DFT results

DFT (PBE) predicts that ordered Ge0.75Si0.25 [P-4m2] (+2% uniaxial strain along [001], other dimensions held) has a strain energy per atom of 3.057 meV per atom and a σ (uniaxial, tension positive) of 2.302 GPa.
PET-OMat-S (machine-learned potential) gives CrVO4 [P-421m] (-1.2% biaxial strain in the (100) plane) a strain energy per atom of 2.390 meV per atom and a ⟨σ∥⟩ (tension positive) of -3.181 GPa.
vdW-DF-cx predicts that WCrS2Se2 [P3m1] (-3% biaxial strain in the (0001) plane) has a strain energy per atom of 27.40 meV per atom and a ⟨σ∥⟩ (tension positive) of -8.460 GPa.
PET-MAD-S 1.6 (machine-learned potential) gives InH2F [P4/mmm] (-1% biaxial strain in the (001) plane) a strain energy per atom of 1.473 meV per atom and a ⟨σ∥⟩ (tension positive) of -1.618 GPa.
Stillinger-Weber (force field) predicts that cinnabar-type CdTe [P3121] (+1.5% biaxial strain in the (0001) plane, other dimensions held) has a strain energy per atom of 2.541 meV per atom and a ⟨σ∥⟩ (tension positive) of 0.816 GPa.
DFT (PBE) gives Ag5CuSn2 [Pm] (+3% biaxial strain in the (001) plane) a strain energy per atom of 8.800 meV per atom.
Tersoff (force field) predicts that ordered Ge0.7Si0.3 [R3m] (-3% biaxial strain in the (0001) plane) has a strain energy per atom of 24.84 meV per atom and a ⟨σ∥⟩ (tension positive) of -6.332 GPa.
DFT (PBE) gives HfZrW2P4 [Pmm2] (-2.25% biaxial strain in the (010) plane) a strain energy per atom of 16.17 meV per atom and a ⟨σ∥⟩ (tension positive) of -7.153 GPa.
DFT (PBEsol) predicts that Ta2YLaO8 [P2] (+2% biaxial strain in the (010) plane) has a strain energy per atom of 9.296 meV per atom and a ⟨σ∥⟩ (tension positive) of 5.861 GPa.
GFN1-xTB (tight binding) gives hexagonal GaN (+2% biaxial strain in the (0001) plane) a strain energy per atom of 6.668 meV per atom and a ⟨σ∥⟩ (tension positive) of 3.981 GPa.
PET-OMat-S (machine-learned potential) gives GaInAsSb [R3m] (-2% biaxial strain in the (0001) plane) a strain energy per atom of 6.154 meV per atom and a ⟨σ∥⟩ (tension positive) of -1.682 GPa.
PET-OMat-S (machine-learned potential) gives MnLiSeTe [Cm] (+1.5% uniaxial strain along [100]) a strain energy per atom of 0.226 meV per atom and a σ (uniaxial, tension positive) of 0.266 GPa.
DFT (PBE) predicts that cubic perovskite NbKO3 (+2.4% uniaxial strain along [111], other dimensions held) has a strain energy per atom of 6.549 meV per atom and a σ (uniaxial, tension positive) of 6.885 GPa.
DFT (PBEsol) predicts that NaYBi6 [P4/mmm] (-3% biaxial strain in the (001) plane, other dimensions held) (remark: doubtful) has a strain energy per atom of 19.46 meV per atom.
DFT (PBEsol) gives SiC [I-4m2] (+2% biaxial strain in the (001) plane) (remark: doubtful) a strain energy per atom of 6.063 meV per atom.
DFT (PBEsol) gives HgCdSeTe [R3m] (-1% uniaxial strain along [0001]) a strain energy per atom of 0.557 meV per atom and a σ (uniaxial, tension positive) of -0.541 GPa.